Simulation summary

| Compound | Space group | Case | measured | Functional | Remark | Static relative permittivity |
|---|---|---|---|---|---|---|
| HScO2 | No. 31 | - | - | PBEsol | - | 16 |
| SnSi5C6 | No. 156 | - | - | PBE | - | 11 |
| 2H-WSe2 | - | P = 6 GPa | WSe2 (P63/mmc) at ambient pressure: static permittivity = 9 (along c) | PBE+D3(BJ) | - | 15 |
| InAlN2 | P3m1 | +1% uniaxial strain along [0001] | - | PBEsol | doubtful | 11 |
| Tl3NbSe4 | No. 217 | at the lattice parameters of Tl3VSe4 | - | PBE | - | 20 |
| La2Si2O7 | No. 11 | (001) in-plane biaxial strain of +1.5%, no out-of-plane cell relaxation | - | r²SCAN | - | 12 |
| Ga2AlPAs2 | No. 156 | -1.2% uniaxial deformation along [0001] | - | PBE | doubtful | 14 |
| BaCdPF | No. 129 | - | - | LDA | doubtful | 17 |
| Mg4Se3Te | No. 156 | +1.6% uniaxial deformation along [1-100] | - | PBEsol | - | 8 |
| orthorhombic BaTiO3 | - | ε_biax = -2.4% in the (001) plane | unstrained BaTiO3 (orthorhombic, Amm2): static permittivity = 800 (213 to 268 K, approximate, below 1e8 Hz) | PBEsol | doubtful | 53 |
| GaAl2N3 | No. 156 | ε_biax = +1% in the (11-20) plane | - | PBEsol | - | 9 |
| geikielite (MgTiO3) | No. 148 | - | static permittivity = 16 (ceramic, at 1 MHz) | LDA | - | 18 |
| cubic perovskite SrSnO3 | - | - | SrSnO3 (perovskite, Pnma): static permittivity = 18 (ceramic, 293 K, at 1 MHz) | PBEsol | doubtful | 77 |
| Rb2PtH6 | No. 225 | - | - | PBEsol | - | 6 |
| ScPb2NbO6 | Amm2 | +2% biaxial strain in the (001) plane, other dimensions held | - | PBEsol | - | 53 |
| InGaAl2N4 | No. 111 | - | - | PBE | - | 10 |